Calculated properties

[DFT-PBEsol] Sc4Ru2PdGa in R-3m, (11-20) surface, 11.4 Å film: near-Fermi-level density of states (DOS, window half-width ≈ 0.2 eV) = 0.639 states/eV per atom
[DFT-r2SCAN] (110) V3Ru2 surface in P4/mmm, 8.4 Å film: near-Fermi-level density of states (DOS, window half-width ≈ 0.2 eV) = 1.015 states/eV per atom